When the (100) surface plane of HfTiSi₂ (Pmn2₁) (5.6 Å thin film) is calculated with AM05 (remark: doubtful: it includes the strain energy of another functional's geometry), the surface energy is 2.07 J/m^2.
When the (11-20) surface of InAlPSb (R3m) (8.5 Å film) is calculated with GGA-PBEsol, the surface energy is 0.60 J/m^2.
When the (112̄0) surface plane of InBP₂ (R3m) (7.4 Å thin film) is calculated with revPBE+D3(BJ) (remark: doubtful: it includes the strain energy of another functional's geometry), the surface energy is 0.49 J/m^2.
When the (100) surface plane of Ba₃Ge₂ (P4₃2₁2) (9.4 Å thin film) is calculated with GGA-PBEsol, the surface energy is 0.60 J/m^2.
When the (112̄0) surface plane of In₂CS (R3m) (9.6 Å thin film) is calculated with GGA-PBE, the surface energy is 0.73 J/m^2.
When the (111) surface of Cs2PtI6 (Fm-3m) (19.5 Å film) is calculated with GGA-PBEsol, the surface energy is 0.07 J/m^2.
When the (010) surface plane of Ga₂AlAs₃ (Imm2) (6.0 Å thin film) is calculated with r2SCAN+D4 (remark: doubtful: it includes the strain energy of another functional's geometry), the surface energy is 0.87 J/m^2.
We ran SevenNet-0 (machine-learned potential) on the (110) surface plane of niobium monophosphide (I4₁md) (7.1 Å thin film) and found that its surface energy is 1.68 J/m^2.
When the (110) surface of NaBi (P4/mmm) (12.2 Å film) is calculated with GGA-PBEsol (remark: doubtful: it includes the strain energy of another functional's geometry), the surface energy is 0.40 J/m^2.
When the (001) surface of B20 RuGe (P213) (7.3 Å film) is calculated with GGA-PBE, the surface energy is 1.63 J/m^2.
When the (010) surface plane of Mg₄Se₃Te (Cm) (10.8 Å thin film) is calculated with GGA-PBEsol, the surface energy is 0.41 J/m^2.
When the (11-20) surface of wurtzite AlN (P63mc) (9.3 Å film) is calculated with r²SCAN (remark: doubtful: it includes the strain energy of another functional's geometry), the surface energy is 2.53 J/m^2.
We ran r²SCAN on the (100) surface of NbWGe2Si2 (C2/m) (16.3 Å film) and found that its surface energy is 1.73 J/m^2.
We ran GGA-PBEsol on the (101̄0) surface plane of Mg₃SSe₂ (P3̄m1) (9.8 Å thin film) and found that its surface energy is 1.11 J/m^2.
We ran RPBE on the (010) surface plane of CoNiGe₂ (Pmn2₁) (10.7 Å thin film) (remark: doubtful: it includes the strain energy of another functional's geometry) and found that its surface energy is 1.84 J/m^2.
We ran PET-OMat-S (machine-learned potential) on the (100) surface plane of In₃Ga₂ (I4/mmm) (6.9 Å thin film) and found that its surface energy is 0.36 J/m^2.
We ran PW91 on the (010) surface plane of In₂Ga₂PAs₃ (Cm) (10.3 Å thin film) (remark: doubtful: it includes the strain energy of another functional's geometry) and found that its surface energy is 0.47 J/m^2.
When the (0001) surface plane of Co₂Ni (P3̄m1) (6.0 Å thin film) is calculated with r²SCAN (remark: doubtful: it includes the strain energy of another functional's geometry), the surface energy is 2.48 J/m^2.
We ran GGA-PBEsol on the (101̄0) surface plane of TaMoN₂ (P3̄m1) (9.9 Å thin film) and found that its surface energy is 2.29 J/m^2.
When the (112̄0) surface plane of CdHgTe₂ (P3m1) (9.2 Å thin film) is calculated with rSCAN (remark: doubtful: it includes the strain energy of another functional's geometry), the surface energy is 0.17 J/m^2.
When the (11-20) surface of AlB2-type CaGa2 (P6/mmm) (4.3 Å film) is calculated with PET-OMAD-S (machine-learned potential), the surface energy is 0.92 J/m^2.
When the (112̄0) surface plane of scandium orthoaluminate (R3c) (10.1 Å thin film) is calculated with GGA-PBEsol, the surface energy is 1.61 J/m^2.
We ran GGA-PBE on the (010) surface plane of Ta₂NbC₃ (Immm) (6.7 Å thin film) (remark: doubtful: it includes the strain energy of another functional's geometry) and found that its surface energy is 1.55 J/m^2.
When the (010) surface plane of hafnium titanate (P2₁/m) (7.3 Å thin film) is calculated with SCAN (remark: doubtful: it includes the strain energy of another functional's geometry), the surface energy is 0.75 J/m^2.
When the (112̄0) surface plane of alpha-germanium(II) telluride (R3m) (4.2 Å thin film) is calculated with r²SCAN, the surface energy is 0.22 J/m^2.
When the (112̄0) surface plane of CSi₃ (R3m) (4.9 Å thin film) is calculated with GGA-PBEsol, the surface energy is 1.18 J/m^2.
When the (100) surface plane of ZrNiSi₂ (Pmn2₁) (7.7 Å thin film) is calculated with GGA-PBEsol (remark: doubtful: it includes the strain energy of another functional's geometry), the surface energy is 1.61 J/m^2.
When the (010) surface plane of TiGeO₄ (Cmmm) (9.6 Å thin film) is calculated with r²SCAN, the surface energy is 1.30 J/m^2.
When the (112̄0) surface plane of CoCuSn₂ (P3̄m1) (8.0 Å thin film) is calculated with r²SCAN (remark: doubtful: it includes the strain energy of another functional's geometry), the surface energy is 1.28 J/m^2.
We ran GGA-PBE on the (100) surface plane of WAlBi (I4mm) (5.3 Å thin film) and found that its surface energy is 1.02 J/m^2.
When the (10-10) surface of TiNi2Al3 (P-3m1) (7.2 Å film) is calculated with PET-OMat-S (machine-learned potential), the surface energy is 1.32 J/m^2.
When the (112̄0) surface plane of Mg₂CdZnO₄ (P3m1) (8.4 Å thin film) is calculated with MACE-MPA-0 (machine-learned potential), the surface energy is 0.95 J/m^2.